Simulation summary

A15 Nb3Al (Pm-3n); r2SCAN; rms group velocity of electrons at the Fermi energy 2.73 10⁵ m/s; plasma frequency along the a axis 4.36 eV; ωp,b 4.36 eV; plasma frequency for light polarized along c 4.36 eV
Zn2PbSiP4 (I-4, no. 82); r2SCAN; bulk modulus 77 GPa